Task: estimate the PBEsol result for a hafnium atom occupying a scandium lattice site in rhombohedral Sc₂Pt₃Al in R3̄m, no. 166 (Hf doping level: 12.5%).
Answer: density of states within about 0.4 eV of the Fermi energy 0.590 states/eV per atom

Task: estimate the r²SCAN+rVV10 result for PdSe2 in Pa-3.
Answer: density of states within about 0.4 eV of the Fermi energy 0.587 states/eV per atom

Task: estimate the HSE06 result for orthorhombic ordered In₀.₅Ga₀.₅As in Amm2, no. 38.
Answer: density of states within about 0.4 eV of the Fermi energy 0.280 states/eV per atom

Task: estimate the PBEsol result for monoclinic Sc₂V₃O₈ in C2/m, no. 12.
Answer: density of states within about 0.4 eV of the Fermi energy 0.474 states/eV per atom, spin polarization P close to the Fermi level 69.24 % and maximum local spin moment 1.369 μ_B

Task: estimate the BEEF-vdW result for cubic copper trifluoride (CuF₃) in Im3̄, no. 204.
Answer: density of states within about 0.4 eV of the Fermi energy 0.551 states/eV per atom

Task: estimate the HSE06 result for cubic Nb₃Au in Pm3̄n, no. 223.
Answer: density of states within about 0.4 eV of the Fermi energy 0.921 states/eV per atom

Task: estimate the HSE06 result for a lithium atom occupying a silver lattice site (site 1 of 7) in trigonal Au₃Ag₇In₂ in P3m1, no. 156 (1-in-28 replacement).
Answer: density of states within about 0.4 eV of the Fermi energy 0.278 states/eV per atom

Task: estimate the HISS result for hexagonal MgIr₂ in P6₃/mmc, no. 194.
Answer: density of states within about 0.4 eV of the Fermi energy 0.516 states/eV per atom

Q: What does HSE12s give for triclinic Ag₃Br₂Cl₂ in P1̄, no. 2?
A: The density of states within about 0.4 eV of the Fermi energy is 0.265 states/eV per atom.

Q: What does HSE06 give for a neutral zinc-on-aluminum antisite in tetragonal ZnAl in P4/nmm, no. 129 (simulation box of 32 atoms) (remark: doubtful)?
A: The density of states within about 0.4 eV of the Fermi energy is 0.297 states/eV per atom.

Q: What does r²SCAN give for a sulfur atom occupying an arsenic lattice site (site 1 of 2) in monoclinic Ga₃NPAs in Cm, no. 8 (1-in-6 replacement)?
A: The density of states within about 0.4 eV of the Fermi energy is 0.087 states/eV per atom.

Task: estimate the HSE06 result for a neutral palladium-on-silver antisite in tetragonal Zr₄PdAg in P4/mmm, no. 123 (simulation box of 24 atoms).
Answer: density of states within about 0.4 eV of the Fermi energy 0.497 states/eV per atom

Q: What does vdW-DF3-opt2 give for monoclinic SrAg₉Zn₃ in C2/m, no. 12?
A: The density of states within about 0.4 eV of the Fermi energy is 0.339 states/eV per atom.

Task: estimate the r²SCAN+SOC result for In substituting for Al (next to 6 Al, 2 Ir and 5 Pd) in IrPd3Al4 in R3 (1 in 16).
Answer: density of states within about 0.4 eV of the Fermi energy 0.364 states/eV per atom

Q: What does HSE06 give for a neutral gold vacancy in tetragonal NbMnAu₂ in P4/mmm, no. 123 (simulation box of 32 atoms)?
A: The density of states within about 0.4 eV of the Fermi energy is 0.462 states/eV per atom, the net μ_spin per cell is 0.000 μ_B and the maximum local spin moment is 4.455 μ_B.

Task: estimate the HSE06 result for a niobium atom occupying an aluminum lattice site in A15 Mo₃Al (Nb doping level: 25%).
Answer: density of states within about 0.4 eV of the Fermi energy 0.416 states/eV per atom

Q: What does r²SCAN give for a bismuth atom occupying a silicon lattice site (site 2 of 2) in tetragonal TiRu₅Si₄ in P4/mmm, no. 123 (1-in-16 replacement)?
A: The density of states within about 0.4 eV of the Fermi energy is 0.270 states/eV per atom.

Q: What does PBEsol give for IrNi3Pd2 in Amm2?
A: The density of states within about 0.4 eV of the Fermi energy is 1.625 states/eV per atom, the spin polarization P close to the Fermi level is -40.20 %, the maximum local spin moment is 0.828 μ_B and the ΔH_mix relative to IrNi₅ (Amm2) and IrPd₅ (Amm2) is 63.29 meV per atom.

Task: estimate the r²SCAN result for orthorhombic Hf₂ZnN in Cmcm, no. 63.
Answer: density of states within about 0.4 eV of the Fermi energy 0.371 states/eV per atom

Q: What does r²SCAN give for Pt substituting for Rh in Sr5RhAg2 in P-1 (1 in 4)?
A: The density of states within about 0.4 eV of the Fermi energy is 0.592 states/eV per atom.

Task: estimate the PBEsol result for BaSr4InAl5 in P-6m2.
Answer: density of states within about 0.4 eV of the Fermi energy 0.599 states/eV per atom

Q: What does r²SCAN give for a zinc atom occupying a niobium lattice site in D022 niobium trialuminide in I4/mmm, no. 139 (1-in-9 replacement)?
A: The density of states within about 0.4 eV of the Fermi energy is 0.200 states/eV per atom.

Task: estimate the mTASK result for a cobalt atom occupying an iron lattice site in tetragonal iron disilicide (FeSi₂) in P4/mmm, no. 123 (Co doping level: 25%) (remark: doubtful).
Answer: density of states within about 0.4 eV of the Fermi energy 0.229 states/eV per atom, spin polarization P close to the Fermi level 43.14 %, net μ_spin per cell 1.636 μ_B and maximum local spin moment 0.950 μ_B

Task: estimate the HSE06 result for a neutral cobalt vacancy in rhombohedral Co₃AuSb₁₂ in R3̄, no. 148 (simulation box of 32 atoms).
Answer: density of states within about 0.4 eV of the Fermi energy 0.263 states/eV per atom

Task: estimate the PBEsol result for a neutral Sr vacancy in Sr2Pt4Zn3In in P-4m2 (30-atom cell).
Answer: density of states within about 0.4 eV of the Fermi energy 0.328 states/eV per atom

Q: What does r²SCAN give for orthorhombic Mn₂PtAg in F222, no. 22?
A: The density of states within about 0.4 eV of the Fermi energy is 0.411 states/eV per atom, the spin polarization P close to the Fermi level is -34.29 % and the maximum local spin moment is 4.226 μ_B.

Task: estimate the r²SCAN+rVV10 result for a neutral tin-on-magnesium antisite in hexagonal Mg₂RuSn in P6₃/mmc, no. 194 (simulation box of 32 atoms) (remark: doubtful: the average over energy may be far from the value at the Fermi level itself, and can even change the other way).
Answer: density of states within about 0.4 eV of the Fermi energy 0.539 states/eV per atom

Q: What does PBEsol give for a neutral gold vacancy in tetragonal BaCaMgAu₂ in I4̄m2, no. 119 (simulation box of 25 atoms)?
A: The density of states within about 0.4 eV of the Fermi energy is 0.644 states/eV per atom.

Task: estimate the HSE06 result for Au substituting for Zn (site 3 of 5) in Zn15In in P-6m2 (1 in 45).
Answer: density of states within about 0.4 eV of the Fermi energy 0.188 states/eV per atom

Task: estimate the r²SCAN result for Ga substituting for Mo in α-MoB2 in P6/mmm (1 in 8).
Answer: density of states within about 0.4 eV of the Fermi energy 0.445 states/eV per atom

Task: estimate the PBEsol result for a neutral vanadium vacancy in tetragonal VFe₄Al₃ in P4/mmm, no. 123 (simulation box of 32 atoms).
Answer: density of states within about 0.4 eV of the Fermi energy 1.077 states/eV per atom, spin polarization P close to the Fermi level -52.42 % and maximum local spin moment 0.721 μ_B

Q: What does PBEsol give for a neutral strontium vacancy in monoclinic SrCa₂YSe₄ in P2/m, no. 10 (simulation box of 32 atoms)?
A: The density of states within about 0.4 eV of the Fermi energy is 0.197 states/eV per atom.